4H-SiC in P63mc, Si-on-C antisite defect adjacent to H at an interstitial site, hexagonal C site, spin moment 1 μB in charge state 0 and 0 μB in charge state -1, metastable in charge state -1 | DFT (r2SCAN) (remark: one charge is never the lowest (negative U)) | generalized coordinate change ΔQ, charge states 0/-1: 1.19 amu^½ Å | maximum atomic displacement between charge states 0 and -1: 0.48 Å
diamond cubic Si in Fd-3m, C on Si's site next to Te on Si's site, net spin 1 μB at charge +1 and 0 μB at charge 0 | DFT (r2SCAN) | generalized coordinate change ΔQ, charge states +1/0: 0.80 amu^½ Å | maximum atomic displacement between charge states +1 and 0: 0.08 Å